First-principles data

[HSE06] ordered K0.5Li0.5CuCl2(0 0 1) surface (I222), film thickness 16.0 Å: calculated Eg = 3.8 eV
[HSE06] Mg6Pd5Sn(0 0 1) surface (Immm), film thickness 13.3 Å: calculated Eg = 0.0 eV
[r2SCAN] HgAsP, slab cut parallel to the (11-20) plane, thickness ≈ 9 Å, indices referred to the ordered cell, Bi substituted for the outermost P (remark: doubtful: so small a gap may close between the k-points): calculated Eg = 0.0 eV
[PBEsol] Mo8Cr (I4/mmm): calculated Eg = 0.0 eV
[HSE06] Ni3CuAl2 (P4/mmm): calculated Eg = 0.0 eV
[GW (G0W0@r²SCAN)] Rb2PdH4(1 0 0) surface (I4/mmm), film thickness 9.0 Å: calculated Eg = 5.1 eV
[HSE06] NiPdPt6Ge4 (Pm): calculated Eg = 0.0 eV
[DD-RSH-CAM] GaGeSe (C2/m): calculated Eg = 1.3 eV
[LDA] BeZn3S4(1 0 0) surface (I-42m), film thickness 10.5 Å: calculated Eg = 1.2 eV
[PBEsol] PdZrSb2 (P4/nmm), (100) surface, 6.3 Å film: calculated Eg = 0.0 eV
[HSEsol+SOC] Y2CBr2 (R-3m), ultrathin sheet, layer number N = 1: calculated Eg = 1.5 eV
[LDA] ZrSnTe4, sheet: calculated Eg = 0.0 eV